Q: What does r²SCAN give for V at the Σ11 (113)[1-10] symmetric tilt grain boundary in fcc Cu (substituting on the most open Cu site, one solute atom per 0.85 nm²) (remark: this method missed its lab check)?
A: The E<sub>seg</sub> relative to a substitutional site in bulk Cu (negative if bound) is -0.10 eV.